Simulation summary

According to DFT-r2SCAN, SnTiO3 (R-3c) has a density ρ of 5.946 g/cm³, an avg. NN distance rNN of 2.081 Å, a cell length a of 5.547 Å, a cell parameter along the c axis of 13.49 Å and an average nearest-neighbor distance at the 12-coordinate Sn site of 2.774 Å.
At the v2-sregTM level, FeRu2Rh (I-4m2) (remark: not the ground state) shows a net magnetic moment μ of 0.58 μB/atom.
At the DFT-PBEsol level, TaMoN2 (Pmm2) shows a DOS within ~0.2 eV of EF of 0.375 states/eV per atom and a mean Fermi speed of 4.587 10⁵ m/s.
At the PBEsol+DMFT level, CoPd3 (Pmmn) (on the lattice of CoNi3) shows a largest long-lived d-shell local moment in the paramagnetic state of 1.284 Bohr magnetons, a largest instantaneous d-shell moment m_inst of 1.735 Bohr magnetons and a quasiparticle mass enhancement of 2.251.
According to TM, Cs2CuNiCl6 (P-3m1) (in the unit cell of Rb2CuNiCl6) has a net magnetic moment μ of 0.30 μB/atom.
At the DFT-r2SCAN level, RuPd2Pt6 (Immm) (remark: doubtful: the run may have ended in a false, metastable or unconverged electronic or spin state) shows a DOS within ~0.2 eV of EF of 1.858 states/eV per atom and a highest spin magnetic moment among all atomic sites of 0.000 Bohr magnetons.
According to HISS, rocksalt lutetium monobismuthide (Fm-3m) has a DOS within ~0.4 eV of EF of 0.091 states/eV per atom.
At the DFT-r2SCAN level, Pb5ZnSe3Te3 (P3m1) shows a reciprocal of the direction-averaged inverse hole effective mass of 1.269 m_0.
According to DFT-PBEsol, Nb4InGaC2 (P-6m2) (biaxial ε∥ = -1.6%, (0001) plane) has a DOS within ~0.2 eV of EF of 0.423 states/eV per atom, an E_strain of 7.578 meV atom⁻¹ and an average in-plane stress (tensile positive) of -5.199 GPa.
According to MS0, AgSc2AsSe2 (I-4m2) has a theoretical direct band gap of 1.947 eV.
According to DFT-PBEsol, SrPt4Bi6 (C2/c) has a volume of 26.8 Å³/atom.
According to PET-OMAD-S (machine-learned potential), Al5As4Bi (I-4) has a ΔHf of -0.30 eV per atom.
According to vdW-DF2, Mg3Cd2HgTe6 (Cm) ([100] axis strained uniaxially by +3%) has a conduction-band effective mass of 0.09 m_0.
At the DFT-PBEsol level, Ba2GaO3Br (P4/nmm) (under an applied pressure of 6 GPa) shows a conduction-band effective mass of 0.37 m_0.
At the DFT-PBEsol level, K2CdSiTe4 (Fmm2) shows a volume of 31.6 Å³/atom.
According to HSEsol, Hf2TiS6 (P-31m) has a theoretical direct band gap of 1.958 eV.